Calculated properties

According to r²SCAN, Ta4Ni2N [Fd-3m, no. 227] has a K0 of 260 GPa. At the r2SCAN+rVV10 level, In3AsSe2S [Pmn21, no. 31] shows a K0 of 31 GPa. At the r²SCAN level, Ta3AlB8 [P6/mmm, no. 191] shows an intermediate-to-maximum principal plasma frequency ratio of 1, a fraction of incident solar radiation absorbed by a flat surface of 36 %, a daylight transmittance at a film thickness of 10 nm of 22.8 %, a plasmonic figure of merit −ε′/ε″ at 555 nm of 0.26, a 555 nm reflectivity of 57 % and an absolute reflectance anisotropy between polarizations at 555 nm of 7 points. At the spin-polarised G0W0 from r2SCAN level, ZnMnCr4S8 [F-43m, no. 216] (start: r²SCAN) shows an energy of the lowest unoccupied d state above the CBM (G0W0 from r2SCAN) of 0.00 eV. At the HSE level, LiSmMo2O8 [P1] shows a density of 5.11 g/cm3. At the r²SCAN level, Na2MnGeO4 [Pc, no. 7] shows a magnetic moment per atom of 0.0 μB/atom. At the r²SCAN level, EuIrSi3 [I4mm, no. 107] shows a K0 of 122 GPa. According to r²SCAN, TbPdSb2 [P4/nmm, no. 129] has a K0 of 75 GPa. At the r²SCAN level, CaMgGeO4 [Pnma] shows a κL along a at 300 K (BTE, r2SCAN) of 5.09 W/mK, a r2SCAN lattice thermal conductivity κL in the b direction at 300 K from the phonon Boltzmann equation of 7.41 W/mK, a lattice contribution to the c-axis thermal conductivity at 300 K from Boltzmann transport theory at the r2SCAN level of 7.96 W/mK, a cutoff MFP giving half of the total lattice thermal conductivity at 300 K by the BTE with the r2SCAN meta-GGA of 44.1 nm, a mean κ_lat at 300 K with no phonon–isotope scattering (r2SCAN phonon BTE) of 6.93 W/mK and a four-phonon (4ph) share of scattering among the phonons responsible for heat transport at 300 K from the Peierls–Boltzmann equation in r2SCAN of 3.2 %. According to r²SCAN, BaCu2Al3 [P6/mmm] has a ρ(300 K) of 17 uOhm cm. According to r²SCAN, ScHf4N5 [I4/m, no. 87] has a magnetic moment per atom of 0.0 μB/atom. According to r²SCAN, SrNdPt4 [F-43m, no. 216] has a formation enthalpy of -1.0 eV per atom.